{"compound": "4H-SiC", "system": "Ni_{Si} center, 4H polytype, charge +1, spin 1/2, on the hexagonal site of Si, about Cs symmetry, nucleus: Si with 4 C at 1.87 to 1.90 Å, 3.13 Å from the atom with the most spin", "method": "hybrid DFT (HSE06)", "remark": "the isotropic part lacks core polarization", "isotropic part of the ²⁹Si hyperfine tensor [MHz]": -15.2, "²⁹Si anisotropic HFCC A_aniso (A∥ = A_iso + 2A_aniso) [MHz]": -1.90}
{"compound": "β-Si3N4", "space_group": "P63/m, no. 176", "system": "Si_{N} center, charge +2, spin 1/2, on the N site with 3 Si at a mean 1.73 Å, about C1 symmetry, nucleus: Si with 3 N at 1.70 to 1.72 Å and 1 Si at 2.22 Å, 2.22 Å from the atom with the most spin", "method": "r2SCAN on HSE06 geometries", "remark": "the isotropic part lacks core polarization", "isotropic part of the ²⁹Si hyperfine tensor [MHz]": -17.7, "²⁹Si anisotropic HFCC A_aniso (A∥ = A_iso + 2A_aniso) [MHz]": -4.51}
{"compound": "diamond cubic Si", "space_group": "Fd-3m, no. 227", "system": "(In_{Si} + Zn_{Si}) complex, charge 0, spin 1/2, about Cs symmetry, nucleus: Si with 1 Zn at 2.32 Å and 3 Si at 2.33 to 2.36 Å, 4.07 Å from the atom with the most spin", "method": "DD-PBE0 on HSE06 geometries", "remark": "the cell is far too small for this state; rough, as it's sensitive to the k-mesh; the isotropic part lacks core polarization", "isotropic part of the ²⁹Si hyperfine tensor [MHz]": 8.45, "²⁹Si anisotropic HFCC A_aniso (A∥ = A_iso + 2A_aniso) [MHz]": -1.18}
{"compound": "α-quartz SiO2", "system": "(C_{O} + Mg_{Si}) complex, charge 0, spin 1, about C1 symmetry, nucleus: Si with 3 O at 1.62 Å and 1 C at 1.84 Å, 1.84 Å from the atom with the most spin", "method": "DD-PBE0 on HSE06 geometries", "remark": "the ground state is unsure; the isotropic part lacks core polarization", "isotropic part of the ²⁹Si hyperfine tensor [MHz]": -13.4, "²⁹Si anisotropic HFCC A_aniso (A∥ = A_iso + 2A_aniso) [MHz]": -3.48}